First-principles data

| Crystal | Symmetry | System | Theory | Remark | Result |
|---|---|---|---|---|---|
| RuOs2Pd4 | #12 | - | GGA-PBEsol | - | formation energy 0.16 eV/atom |
| VRuRh4 | #10 | - | MACE-MPA-0 (machine-learned potential) | - | volume 14.0 Å³/atom |
| Co4Pd | #166 | (11-20) face, 5.1 Å thin film | HSEsol | - | computed band gap 0.00 eV |
| FePd2Ni5 | #55 | - | HISS | doubtful: the cells may be in different spin or electronic states, so their differences needn't come from the stated change | density of states within about 0.4 eV of the Fermi level 0.226 states/eV per atom; spin polarisation near the Fermi level -24.33 % |
| CaLaPTe | #160 | (11-20) face, 10.8 Å thin film | DFT-LDA | - | electron affinity 3.49 eV |
| AlTiTaO6 | #102 | (100) face, 9.2 Å thin film | HSE | - | mean distance to the nearest neighbour 1.850 Å; distance between the film's outermost nuclei 8.916 Å; shortest distance between two atoms 1.735 Å |
| Sr2P | #227 | - | GGA-PBEsol | - | volume 40.2 Å³/atom |
| cementite-type Cr3C | - | (010) face, 13.2 Å thin film | HSE | - | work function 4.32 eV |
| SrTcO3 | C2/m | - | DFT-LDA | - | mean electron effective mass 1.50 m_e |
| Nb2CSe2 | #164 | ultrathin sheet, 1-layer slab | vdW-DF-C09 | - | work function 5.31 eV |
| Mg2NdSi2 | #123 | - | SOGGA | - | density of states within about 0.4 eV of the Fermi level 1.437 states/eV per atom; spin polarisation near the Fermi level 78.13 %; largest spin moment on one atom 3.061 μB |
| FeCoGaSi | F-43m | neutral Ga-on-Fe antisite, 32-atom cell | GGA-PBEsol | - | density of states within about 0.4 eV of the Fermi level 0.583 states/eV per atom; spin polarisation near the Fermi level 12.96 %; net spin moment of the cell 2.078 μB; largest spin moment on one atom 0.233 μB |
| In6NP2As3 | #1 | neutral missing phosphorus atom (site 1 of 2), 24-atom supercell, elemental reference states | r²SCAN | - | formation energy 1.98 eV |
| Rb8Na4BiAs3 | Imm2 | - | r²SCAN | - | transverse speed of sound in a polycrystal 1.607 km/s; elastic Debye temperature 158.2 K |
| KLi2SbSe4 | #121 | - | GGA-PBEsol | doubtful | mean electronic relative permittivity 5.802; long-wavelength refractive index (mean over directions) 2.409 |
| Pt5Sn2 | #123 | palladium incorporated on the platinum sublattice (12-fold site), 1 of 20 replaced | r²SCAN | - | lattice constant a 4.024 Å; lattice constant c 7.581 Å; mean distance from the doped site to its 12 nearest neighbours 2.830 Å; change in volume per atom -0.124 % |